| Compound | System | Theory | Remark | E_removal (easiest site found, any ligands from the surface) [eV] |
|---|---|---|---|---|
| mixed H/Br-terminated Si(100)-(2×1), made from the one-H-per-dimer-atom surface by replacing 1.7 H per nm² with Br | removal of one surface atom as SiBr2(g), 1.18 nm² cell | RPBE//r²SCAN+rVV10 | not checked against measurements; an upper bound | 4.78 |